According to ωB97X-D3(BJ), gaseous LuMe2⁺ (singlet, cation of: dimethyllutetium) has a Hirshfeld charge on the Lu atom of 1.29 e and a Hirshfeld charge on each methyl ligand of -0.15 e.
According to ωB97X-D3(BJ), gaseous LuCl2 (name: lutetium dichloride) has a Hirshfeld charge on the Lu atom of 0.60 e, a Hirshfeld charge on each Cl atom of -0.30 e, a Hirshfeld spin population on the Lu atom of 0.94 and a Hirshfeld spin population on each Cl atom of 0.03.
At the ωB97X-D3(BJ) level, gaseous LuF⁺ (doublet, cation of: lutetium monofluoride) shows a Hirshfeld charge on the Lu atom of 1.26 e, a Hirshfeld charge on the F atom of -0.26 e, a Hirshfeld spin population on the Lu atom of 0.99 and a Hirshfeld spin population on the F atom of 0.01.
At the ωB97X-D3(BJ) level, gaseous LuMe3 (name: trimethyllutetium) shows a Hirshfeld charge on the Lu atom of 0.91 e and a Hirshfeld charge on each methyl ligand of -0.30 e.